Rh5CuAl4 in P4/mmm was studied in r²SCAN, where its reflectivity (450 nm) equals 51 %, its reflectivity (550 nm) equals 50 %, its reflectivity (633 nm) equals 54 % and its reflectivity (650 nm) equals 55 %.